First-principles data

Ni monomer on Mg(0001); r²SCAN+rVV10 (remark: the adatom is metastable, as it's lower once it enters or rearranges the surface); minimum adatom–Mg distance in the ground-state adsorption geometry: 2.38 Å; height h at the preferred adsorption site, above the top atom of the clean surface: 1.36 Å; magnitude of the adatom's Hirshfeld magnetic moment (spin only) at the lowest-energy site: 0.00 μ_B